Calculated properties

α-cristobalite SiO₂(101), θ(F) = 4.9 nm⁻², ligand transfer F* + CF3COOH → CF3COO* + HF, which hands CF3COO to a top Si atom (originally bonded to 3 O and 1 F), surface area of 1.63 nm² per cell | r²SCAN+rVV10 (remark: not checked against measurements) | pre-reaction adsorption energy, negative for a bound state: -0.53 eV | energy change of reaction, separated reactants to products after desorption: 0.56 eV | reaction energy with products still adsorbed, relative to the separated reactants: 0.60 eV | E_des of the gaseous product: -0.04 eV
hydrogen-terminated germanium (110) with one Ge-H bond per top-layer atom, etch step Cl2(g) → Cl (on a further Ge) + Cl (on the site's own Ge and its neighbour Ge), with the surface's Ge-Ge and Ge-Ge (the named bond) parted (the first reaction of Cl2 near the Ge-Ge chain bond of (*Ge)(*GeH)2GeCl), simulation cell of 1.36 nm² | RPBE//r²SCAN+rVV10 (remark: not checked against measurements) | pre-reaction adsorption energy (negative = favorable): 0.09 eV | product energy relative to the separated reactants: -0.14 eV
Si(110):H (one H per top-layer Si), reaction Si-H* + Si2Cl6 → Si-Si(SiCl3)Cl2* + HCl (ligand exchange on a hydrogen-ended surface; SiCl3 = trichlorosilyl), in-plane supercell area of 1.25 nm² | rev-vdW-DF2//r²SCAN+rVV10 (remark: not checked against measurements) | adsorption energy prior to reaction (negative values indicate binding): -0.43 eV | final-state energy with the by-product desorbed, referenced to the isolated reactants: 0.58 eV | reaction energy ΔE at the best site sampled, with reactants and products at infinite separation: 0.52 eV | relative energy of the adsorbed product state before desorption (separated reactants = 0): 0.37 eV | gaseous product desorption energy: 0.21 eV